Compound; Case; Theory; Remark; Result
amorphous InGaZnO4 with an areal OH density of 6.9 groups/nm²; reaction O-H* + SiMe3(NMe2) → O-SiMe3* + HNMe2 (first ligand exchange), in-plane supercell area 1.16 nm²; rev-vdW-DF2//r2SCAN+rVV10; "not checked against measurements; one patch of a glass that a learned potential made"; "adsorption energy before reaction (negative if bound) -0.89 eV; energy change on going from the separated reactants to the separated products -0.83 eV; energy change from the separated reactants to the separated products, at the energetically preferred site found -0.93 eV; ΔE_rxn from the separated reactants to the adsorbed products, prior to desorption -1.30 eV; energy needed to release the adsorbed product into the gas phase 0.47 eV"
amorphous SiO2 with 4.1 OH per nm²; reaction O-H* + SiH2(NHtBu)2 → O-SiH2(NHtBu)* + tBuNH2 (first ligand exchange), 1.45 nm² cell; RPBE//r2SCAN+rVV10; "not checked against measurements; one patch of a glass that a learned potential made"; "adsorption energy before reaction (negative if bound) 0.27 eV; energy change on going from the separated reactants to the separated products -0.69 eV; energy change from the separated reactants to the separated products, at the energetically preferred site found -0.79 eV; ΔE_rxn from the separated reactants to the adsorbed products, prior to desorption -0.30 eV; energy needed to release the adsorbed product into the gas phase -0.38 eV"
amorphous Si2N2O surface with 1.7 NH2/nm², 3.4 OH/nm² and 3.4 NH/nm²; etch step (*NH)2(*O)Si(OH) + HF(g) → (*NH)(*O)SiF(OH) + *NH2 (HF breaking the Si-N back bond), site: Si, initial bonds: O 1.62 Å, O 1.66 Å, N 1.70 Å, N 1.73 Å, bond broken: 1.73 Å, cell area: 1.18 nm²; rev-vdW-DF2//r2SCAN+rVV10; "not checked against measurements; one patch of a glass that a learned potential made; one site of one small amorphous model; the surface is metastable, as it has a lower form"; "reactant adsorption energy (negative if bound) -0.82 eV; reaction energy ΔE at the best site identified (product minus isolated reactants) -1.09 eV"
otherwise H-covered Si0.5Ge0.5(001)-2×1; reaction SiH2Cl2(g) → SiH2Cl* + Cl* (dissociative adsorption) at the two atoms of one dimer (bare Si and bare Si), 2.46 nm² cell; ωB97M-V//r2SCAN+rVV10; "not checked against measurements; one random arrangement of the alloy"; "adsorption energy before reaction (negative if bound) -0.51 eV; energy of the product relative to the separated reactants -2.49 eV"
β-Si3N4(0001) with NH2 at 6.0 × 10¹⁴ cm⁻² and NH at 6.0 × 10¹⁴ cm⁻²; "reaction N-SiH3* + N → N-SiH2* + NH (hydrogen abstraction by a radical; following N-H* + SiH3(NiPr2) → N-SiH3* + HNiPr2; the grafted Si is bonded to one NH of the surface), A_cell = 1.50 nm²"; RPBE//r2SCAN+rVV10; "not checked against measurements; no other adsorption site was searched"; reactant adsorption energy (negative if bound) 0.04 eV
otherwise Br-terminated Si(001)-(2×1); reaction PH3(g) → PH2* + H* (dissociative adsorption) at the two atoms of one dimer (bare Si and bare Si), in-plane supercell area 2.36 nm²; RPBE//r2SCAN+rVV10; not checked against measurements; "adsorption energy before reaction (negative if bound) -0.74 eV; energy of the product relative to the separated reactants -1.70 eV"
adsorbate-free anatase TiO2(001); etch step CH3Cl(g) → CH3 (on 1 O) + Cl (on 1 Ti) (CH3Cl breaking its C-Cl bond), 1.28 nm² slab cell; RPBE//r2SCAN+rVV10; not checked against measurements; "adsorption energy before reaction (negative if bound) 0.02 eV; E(product) − E(separated reactants) -0.73 eV"
InP(100)-(2×2), ending in P dimers with one H each; etch step *PH + HBr(g) → Br (on 2 In) + *PH-H (HBr splitting its H-Br bond), 1.39 nm² slab cell; RPBE//r2SCAN+rVV10; not checked against measurements; "adsorption energy before reaction (negative if bound) -0.01 eV; E(product) − E(separated reactants) -0.88 eV"
otherwise H-covered 4H-SiC(0001); "reaction C2H2(g) → C2H2* (addition to dangling bonds; one C atom bonds to the bare site) at a bare Si atom, a neighbouring Si bears H, 0.98 nm² cell"; HSE06-D3(BJ)//r2SCAN+rVV10; not checked against measurements; "adsorption energy before reaction (negative if bound) -0.21 eV; energy of the product relative to the separated reactants -1.44 eV"
Si0.75Ge0.25(001)-(2×1) with H background coverage around the reaction site, fully strained to Si (−1.0%); "reaction Ge2H6(g) → GeH3* + GeH3* (dissociative adsorption; GeH3 goes to the Ge atom and GeH3 to the Si atom) at the two atoms of one dimer (bare Si and bare Ge), in-plane supercell area 2.36 nm²"; HSE06-D3(BJ)//r2SCAN+rVV10; "not checked against measurements; one random arrangement of the alloy"; "adsorption energy before reaction (negative if bound) -0.78 eV; ΔE_rxn from the separated reactants to the product, at the most favourable site found -2.61 eV"
clean GaAs(001) with the β2(2×4) reconstruction; reaction Ga(CH3)3(g) → Ga(CH3)2* + CH3* (dissociative adsorption) at the two atoms of one dimer (bare As and bare As), top-layer dimer, 2.55 nm² cell; RPBE//r2SCAN+rVV10; not checked against measurements; "adsorption energy before reaction (negative if bound) 0.20 eV; energy of the product relative to the separated reactants -0.17 eV"
InF3 surface with (01-12) orientation; ligand transfer F* + SiCl2(CH3)2 → Cl* + SiFCl(CH3)2, which hands Cl to a top In atom (originally bonded to 6 F), 1.17 nm² slab cell; HSE06-D3(BJ)//r2SCAN+rVV10; not checked against measurements; "adsorption energy before reaction (negative if bound) -0.49 eV; energy change of reaction, separated reactants to products after desorption -0.81 eV; ΔE_rxn (separated reactants → adsorbed products, before desorption) -1.25 eV; energy of the desorbed gaseous product relative to its adsorbed state 0.43 eV"
(10-10) surface of fluorinated wurtzite-type ZnO, 11.9 F atoms/nm²; etch step *ZnF2 + HF(g) → *ZnF2-F + H (on 1 O) (HF splitting its H-F bond), 1.34 nm² slab cell; rev-vdW-DF2//r2SCAN+rVV10; "not checked against measurements; the surface is metastable, as it has a lower form"; "adsorption energy before reaction (negative if bound) -0.41 eV; E(product) − E(separated reactants) -0.74 eV"
clean m-HfO2(-111); etch step CHF3(g) → CF2 (near the surface, with no covalent bond to it) + F (on 1 Hf) + H (on 1 O) (CHF3 breaking its C-F bond), 1.31 nm² slab cell; rev-vdW-DF2//r2SCAN+rVV10; not checked against measurements; "adsorption energy before reaction (negative if bound) -0.55 eV; E(product) − E(separated reactants) 0.35 eV"
am-Al2O3 with 7.2 F per nm² of surface; ligand transfer F* + Sn(acac)2 → acac* + SnF(acac), which hands acac to a top Al atom (originally bonded to 2 O and 2 F), 1.11 nm² slab cell; rev-vdW-DF2//r2SCAN+rVV10; "not checked against measurements; one patch of a glass that a learned potential made; the surface is metastable, as it has a lower form"; "adsorption energy before reaction (negative if bound) -1.95 eV; energy change of reaction, separated reactants to products after desorption -0.71 eV; ΔE_rxn (separated reactants → adsorbed products, before desorption) -1.97 eV; energy of the desorbed gaseous product relative to its adsorbed state 1.26 eV; ΔE_rxn (separated reactants → separated products, lowest-energy surface configuration found) -0.86 eV"
bare Si(001)-2×1 surface with one As atom occupying the closest equivalent top-layer position that has no bond to the site; reaction SiH2Cl2(g) → SiHCl2* + H* (dissociative adsorption) at the two atoms of one dimer (bare Si and bare Si), in-plane supercell area 2.36 nm²; RPBE//r2SCAN+rVV10; not checked against measurements; "adsorption energy before reaction (negative if bound) 0.13 eV; energy of the product relative to the separated reactants -1.68 eV"
bare Rh(111); reaction AlCl3 → AlCl2* + Cl* (dissociative adsorption), 0.99 nm² cell; r2SCAN+rVV10; "not checked against measurements; r2SCAN+rVV10's magnetism here may be an artefact"; "adsorption energy before reaction (negative if bound) -2.50 eV; energy of the product relative to the separated reactants -2.60 eV; ΔE_rxn from the separated reactants to the product, at the most favourable site found -2.71 eV"
clean Ge(001)-(2×1); "reaction GeH4(g) → GeH3* + H* (dissociative adsorption; GeH3 goes to the P atom and H to the Ge atom) at the two atoms of one dimer (bare Ge and bare P), in-plane supercell area 2.56 nm²"; RPBE//r2SCAN+rVV10; not checked against measurements; "adsorption energy before reaction (negative if bound) 0.01 eV; energy of the product relative to the separated reactants -0.77 eV"
otherwise Cl-terminated Ge(001)-(2×1); reaction PH3(g) → PH2* + H* (dissociative adsorption) at the two atoms of one dimer (bare Ge and bare Ge), in-plane supercell area 2.56 nm²; HSE06-D3(BJ)//r2SCAN+rVV10; not checked against measurements; "adsorption energy before reaction (negative if bound) -1.61 eV; energy of the product relative to the separated reactants -1.83 eV"
Mo(110) at zero adsorbate coverage; etch step CHF3(g) → CHF2 (on 3 Mo) + F (on 3 Mo) (CHF3 breaking its C-F bond), 1.12 nm² slab cell; RPBE//r2SCAN+rVV10; not checked against measurements; "adsorption energy before reaction (negative if bound) 0.23 eV; E(product) − E(separated reactants) -0.84 eV"
otherwise unpassivated GaN(10-10) surface; "reaction Zn(C2H5)2(g) + NH2* → NH(ZnC2H5)* + C2H6(g) (exchange with a surface group; the two bonds swap partners) at a surface Ga atom, neighbouring N site occupied by H, cell area 1.32 nm²"; HSE06-D3(BJ)//r2SCAN+rVV10; not checked against measurements; "adsorption energy before reaction (negative if bound) -1.47 eV; energy change on going from the separated reactants to the separated products -1.74 eV; ΔE_rxn from the separated reactants to the adsorbed products, prior to desorption -2.17 eV; energy needed to release the adsorbed product into the gas phase 0.43 eV"
clean (100) facet of MgO; etch step CHF3(g) → CHF2 (on 1 Mg and 1 O) + F (on 1 Mg) (CHF3 breaking its C-F bond), A_cell = 1.41 nm²; HSE06-D3(BJ)//r2SCAN+rVV10; not checked against measurements; "reactant adsorption energy (negative if bound) -0.33 eV; E(product) − E(separated reactants) -0.18 eV"
non-crystalline HfF4; ligand transfer F* + HCl → Cl* + HF, which hands Cl to a top Hf atom (originally bonded to 6 F), 1.39 nm² slab cell; ωB97M-V//r2SCAN+rVV10; "not checked against measurements; one site of one small amorphous model"; "adsorption energy before reaction (negative if bound) -0.51 eV; energy change of reaction, separated reactants to products after desorption 0.17 eV; ΔE_rxn (separated reactants → adsorbed products, before desorption) -0.41 eV; energy of the desorbed gaseous product relative to its adsorbed state 0.58 eV"
sixfold-coordinated site on the α-AlF3 (01-12) surface; ligand transfer F* + CCl4 → Cl* + CFCl3, which hands Cl to a top Al atom (originally bonded to 6 F), 1.92 nm² slab cell; ωB97M-V//r2SCAN+rVV10; not checked against measurements; "adsorption energy before reaction (negative if bound) -0.62 eV; energy change of reaction, separated reactants to products after desorption 0.10 eV; ΔE_rxn (separated reactants → adsorbed products, before desorption) -0.62 eV; energy of the desorbed gaseous product relative to its adsorbed state 0.72 eV"
otherwise H-terminated Ge(001)-(2×1); "reaction SiH4(g) → SiH3* + H* (dissociative adsorption; SiH3 goes to the Ge atom and H to the Sn atom) at the two atoms of one dimer (bare Ge and bare Sn), in-plane supercell area 2.56 nm²"; HSE06-D3(BJ)//r2SCAN+rVV10 with a ωB97M-V cluster correction; not checked against measurements; "adsorption energy before reaction (negative if bound) -0.36 eV; energy of the product relative to the separated reactants -1.45 eV"